1. In3Ga3Al2As8 (space group I-43m): r2SCAN+rVV10 bulk modulus B 69 GPa
2. HfNb₄Si₂Sb (space group C2/m): r²SCAN bulk modulus B 179 GPa
3. ZrSb₃ (space group Pmc2₁): r2SCAN+D4 bulk modulus B 60 GPa
4. LaPtSb (space group F-43m): r²SCAN bulk modulus B 92 GPa
5. Ti₂MoHg (space group Fm3̄m): r2SCAN+rVV10 bulk modulus B 164 GPa
6. Mg2Zn16P6Se9 (space group C222): r2SCAN+rVV10 bulk modulus B 69 GPa
7. CuPt₂O₆ (space group Pnnm): r²SCAN bulk modulus B 206 GPa
8. KLiO (space group Cmce): r2SCAN+rVV10 bulk modulus B 42 GPa
9. Ta₃SnC₂ (space group P6₃/mmc): r²SCAN bulk modulus B 223 GPa
10. LiInSe₂ (space group I4₁/amd): r2SCAN+rVV10 bulk modulus B 47 GPa
11. KTi₃Mo₁₀S₂₆ (space group Pm): r²SCAN bulk modulus B 25 GPa
12. CaPb2S3 (space group Immm): r2SCAN+rVV10 bulk modulus B 61 GPa